DFT results

## NbSe4 in C2/c, no. 15
DFT (r2SCAN) results
spectral width of the transparent region above the lowest plasmon frequency: 0.12 eV
width of the photon-energy interval showing hyperbolic behaviour: 0.53 eV
chroma √(a*² + b*²): 4
CIE 1976 lightness (L*): 60
color coordinate a*: -4
yellowness (b*): 0.00

## PtAu2Al6 in P-3m1
DFT (r2SCAN) results
spectral width of the transparent region above the lowest plasmon frequency: 0.00 eV
width of the photon-energy interval showing hyperbolic behaviour: 0.00 eV
chroma √(a*² + b*²): 59
CIE 1976 lightness (L*): 87
color coordinate a*: 0.00
yellowness (b*): 59

## Lu3H4Br2 in P-3m1
r²SCAN+rVV10 results
spectral width of the transparent region above the lowest plasmon frequency: 0.00 eV
width of the photon-energy interval showing hyperbolic behaviour: 0.51 eV
chroma √(a*² + b*²): 12
CIE 1976 lightness (L*): 67
color coordinate a*: -3
yellowness (b*): 11

## SrCu2As2 in I4/mmm, no. 139
DFT (r2SCAN) results
spectral width of the transparent region above the lowest plasmon frequency: 0.00 eV
width of the photon-energy interval showing hyperbolic behaviour: 0.81 eV
chroma √(a*² + b*²): 18
CIE 1976 lightness (L*): 81
color coordinate a*: -5
yellowness (b*): 17

## IrBr2F2 in Cmmm, no. 65
DFT (r2SCAN) results
spectral width of the transparent region above the lowest plasmon frequency: 0.41 eV
width of the photon-energy interval showing hyperbolic behaviour: 0.03 eV
chroma √(a*² + b*²): 10
CIE 1976 lightness (L*): 53
color coordinate a*: -1
yellowness (b*): 10

## Li4PtH4 in I4/m, no. 87
r²SCAN+rVV10 results
spectral width of the transparent region above the lowest plasmon frequency: 0.00 eV
width of the photon-energy interval showing hyperbolic behaviour: 0.00 eV
chroma √(a*² + b*²): 32
CIE 1976 lightness (L*): 65
color coordinate a*: 21
yellowness (b*): 25

## BaSrNb2O6 in P4/mmm, no. 123
DFT (r2SCAN) results
spectral width of the transparent region above the lowest plasmon frequency: 0.53 eV
width of the photon-energy interval showing hyperbolic behaviour: 0.00 eV
chroma √(a*² + b*²): 82
CIE 1976 lightness (L*): 59
color coordinate a*: 60
yellowness (b*): 55

## ThHfZr2N4 in R3m, no. 160
r²SCAN+rVV10 results
spectral width of the transparent region above the lowest plasmon frequency: 0.00 eV
width of the photon-energy interval showing hyperbolic behaviour: 0.00 eV
chroma √(a*² + b*²): 25
CIE 1976 lightness (L*): 91
color coordinate a*: -5
yellowness (b*): 24

## LiHfSe2 in P-3m1, no. 164
r²SCAN+rVV10 results
spectral width of the transparent region above the lowest plasmon frequency: 0.39 eV
width of the photon-energy interval showing hyperbolic behaviour: 1.00 eV
chroma √(a*² + b*²): 19
CIE 1976 lightness (L*): 54
color coordinate a*: -11
yellowness (b*): -15

## HfI3 in P6_3/mcm, no. 193
r²SCAN+D4 results
spectral width of the transparent region above the lowest plasmon frequency: 1.82 eV
width of the photon-energy interval showing hyperbolic behaviour: 1.20 eV
chroma √(a*² + b*²): 7
CIE 1976 lightness (L*): 45
color coordinate a*: -2
yellowness (b*): -7

## Hf4TiN5 in R-3m, no. 166
r²SCAN+rVV10 results
spectral width of the transparent region above the lowest plasmon frequency: 0.00 eV
width of the photon-energy interval showing hyperbolic behaviour: 0.00 eV
chroma √(a*² + b*²): 9
CIE 1976 lightness (L*): 95
color coordinate a*: -2
yellowness (b*): 9

## NaInO in Cmcm, no. 63
DFT (r2SCAN) results
spectral width of the transparent region above the lowest plasmon frequency: 0.00 eV
width of the photon-energy interval showing hyperbolic behaviour: 2.47 eV
chroma √(a*² + b*²): 1
CIE 1976 lightness (L*): 66
color coordinate a*: 0.00
yellowness (b*): 1

## Li2Sb in Cmcm
r²SCAN+rVV10 results
spectral width of the transparent region above the lowest plasmon frequency: 0.00 eV
width of the photon-energy interval showing hyperbolic behaviour: 2.24 eV
chroma √(a*² + b*²): 18
CIE 1976 lightness (L*): 74
color coordinate a*: -3
yellowness (b*): 18

## NaYI3 in P-6c2
r²SCAN+rVV10 results
spectral width of the transparent region above the lowest plasmon frequency: 3.00 eV
width of the photon-energy interval showing hyperbolic behaviour: 1.09 eV
chroma √(a*² + b*²): 4
CIE 1976 lightness (L*): 37
color coordinate a*: 1
yellowness (b*): -4

## Ti2O3F in Amm2, no. 38
r²SCAN+rVV10 results
spectral width of the transparent region above the lowest plasmon frequency: 2.19 eV
width of the photon-energy interval showing hyperbolic behaviour: 0.73 eV
chroma √(a*² + b*²): 12
CIE 1976 lightness (L*): 40
color coordinate a*: -4
yellowness (b*): -11

## CaBi in Pm-3m, no. 221
DFT (r2SCAN) results
spectral width of the transparent region above the lowest plasmon frequency: 0.00 eV
width of the photon-energy interval showing hyperbolic behaviour: 0.00 eV
minimum plasma energy over polarizations: 6.76 eV